DFT results

With WC, we obtain for CrVO₃ (chromium vanadium oxide) (R32, #155) (biaxial ε∥ = +2%, (0001) plane) a maximum local spin moment of 2.251 μB.
Calculations on BaZn₂V₂O₈ (barium zinc vanadium oxide) (P3̄m1, #164) with r2SCAN meta-GGA yield a maximum local spin moment of 0.000 μB.
Calculations on TlCrS2O8 (P321) with r2SCAN meta-GGA yield a maximum local spin moment of 2.810 μB.
With DFT (PBE), we obtain for the Ba-Ni-Zn compound BaNiZn (Pnma, #62) a maximum local spin moment of 0.000 μB.
Calculations on rhombohedral Cr2S3 (R-3) with DFT (PBEsol) (remark: not the ground state) yield a maximum local spin moment of 2.970 μB. Measurements on it find an ordered moment of 1.82 μB (β, for Cr, 4.2 K, Cr III site).
Calculations on Mn1 Ni1 P2 S6 (C2, #5) (biaxial ε∥ = +1.2%, (001) plane) with vdW-DF-C09 yield a maximum local spin moment of 4.251 μB.
With RPBE, we obtain for an ultrathin sheet of CrCl₃ (chromium chloride) a maximum local spin moment of 3.042 μB.
Calculations on Cd1 Cu3 O8 Si1 Sn1 (R3m, #160) (biaxial ε∥ = -2%, (0001) plane) with HSE06 hybrid DFT yield a maximum local spin moment of 0.748 μB.
Calculations on VO₂ (vanadium oxide) (P2₁/c, #14) with HSE06+D3(BJ)-ATM yield a maximum local spin moment of 0.842 μB.
Calculations on LiFeF₃ (lithium iron fluoride) (Cmc2₁, #36) with PBE+U yield a maximum local spin moment of 3.780 μB.
Calculations on Ni1 O8 P2 Sn1 (Pmc2₁, #26) with r2SCAN meta-GGA yield a maximum local spin moment of 1.740 μB.
With r2SCAN meta-GGA, we obtain for CdMn₃O₇ (cadmium manganese oxide) (R3̄, #148) a maximum local spin moment of 2.940 μB.
With HSE06 hybrid DFT, we obtain for Bi2FeAlO6 (C2/m) (remark: doubtful) a maximum local spin moment of 1.881 μB.
With DFT (PBEsol), we obtain for ilmenite-type MnSnO₃ (R3̄, #148) (biaxial ε∥ = -2.25%, (0001) plane) a maximum local spin moment of 4.300 μB.
Calculations on MgMnF4 (Cmmm) (on the lattice of MgCoF4) with DFT (PBEsol) yield a maximum local spin moment of 4.552 μB.
With PBE+U, we obtain for KBa4V3O12 (Im-3m) a maximum local spin moment of 0.000 μB.